First-principles data

DFT (r2SCAN) gives Os2Re2Mo3C4 in R3m a density of 14.48 g cm⁻³, an energy relative to the most stable decomposition products of 46 meV/atom, a cohesive energy of the solid of 7.23 eV/atom and a density of states at the Fermi energy of 0.26 per eV per atom. r²SCAN+rVV10 predicts that Au2La in Imma (no spin) has a theoretical energy gap of 0.00 eV. r²SCAN+rVV10 gives Lu2NI2F in P-4m2 an E_f of -2.27 eV/atom. r²SCAN+U with independent particles and HSE06's gap, at 589 nm gives MoTeO6 in R-3 (gap: HSE06, wavelength: 589, thickness: 500) a refractive index at 589 nm (for photon energies below the direct gap) of 2.61 and a refractive-index anisotropy Δn at 589 nm (when below the direct energy gap) of 0.054. DFT (r2SCAN) gives ThLaB2C2 in P2/m an E_f of -0.50 eV/atom. VASP (PBEsol with hybrid band edges) gives phosphorus-doped ZnTe containing 36 mol% MgTe, with a dopant concentration of 10^18.5 cm⁻³, after growth in 10^−1 bar of hydrogen at 830 °C and anion share 0.67 followed by annealing at 450 °C a log₁₀ of the hole density in cm⁻³ of 17.35 and a supersaturation in energy terms of 0.178 eV. Our DFT code (PBEsol) gives HfO2: monoclinic HfO2 with 2 N and 1 O added, structure 378580 a relative energy (starting structure = 0) of 0.06 eV. DFT (r2SCAN) gives C: diamond with 1 S, 2 Si and 1 H added, and 3 C removed, in charge state −1, structure 7b1e15 a relative energy (starting structure = 0) of -8.17 eV.